Simulation summary

* Ca2Cu3O5 (Cmmm): r2SCAN+U volume 11.8 Å³/atom
* Al3P3N8 (P4332): DFT-HSE06 volume 8.2 Å³/atom
* ScMnC2 (Amm2): DFT-r2SCAN volume 11.1 Å³/atom
* InTaF3 (P1): DFT-r2SCAN volume 18.5 Å³/atom
* Cd4Zn7CoMo12O48 (P1): r2SCAN+U volume 14.1 Å³/atom
* CuHfTaTe5 (R3m): r2SCAN+rVV10 volume 27.5 Å³/atom
* Pd2InF7 (P-1): DFT-r2SCAN volume 13.0 Å³/atom
* Ba12Lu5Bi9O42 (C2/m): r2SCANh volume 15.7 Å³/atom
* AgHf2BO6 (P-1): DFT-r2SCAN volume 12.6 Å³/atom
* ScZn2Ge3 (R-3m): DFT-r2SCAN volume 19.6 Å³/atom
* Re4FeAlB2 (P-6m2): DFT-r2SCAN volume 12.4 Å³/atom
* Sr2OTe (I-42d): DFT-r2SCAN volume 28.8 Å³/atom